First-principles data

| crystal | space group | functional | remark | ΔE_f [eV atom⁻¹] |
|---|---|---|---|---|
| BaCuGa3 | #107 | DFT-PBEsol | - | -0.38 |
| Zr2Pd2AlSb | I-42d | DFT (LDA) | doubtful: it includes the strain energy of another functional's geometry | -0.82 |
| La4Ni3Pt3Mn2Si8 | #5 | N12 | doubtful: it includes the strain energy of another functional's geometry | -0.96 |
| Hf5Zr2N2 | #12 | PET-OMat-S (machine-learned potential) | - | -0.81 |